Computed values

Compound  Space group  System  Theory  Mean in-plane tensile surface stress [N/m]
La2RuIr3P4  P-4m2, No. 115  (112) surface plane, Ir termination above P  r2SCAN  1.7
TbPt2Si  Pnma, No. 62  (101) surface plane, Tb termination above Tb and Pt2Si  r2SCAN  0.7
wurtzite InSb  P63mc  (21-30) surface, ending in InSb over InSb  r2SCAN+rVV10  0.4
SrAu2P4  Fddd, No. 70  (013) surface plane, a half layer of SrAu2 termination above P  r2SCAN  0.3
Ba4FeRuO8  Cmmm, No. 65  (010) surface plane, Ba2O2 termination above FeRuO4  r2SCAN+U  1.3
Hf3Nb2Ga3  P63/mcm  (10-10) surface, ending in Ga over Nb  r2SCAN  3.6
Nb3B4  Immm, No. 71  (101) surface plane, B termination above Nb and B  r2SCAN  3.0
LaAuOSe  Cmme, No. 67  (111) surface plane, a half layer of Au termination above La  r2SCAN  -0.3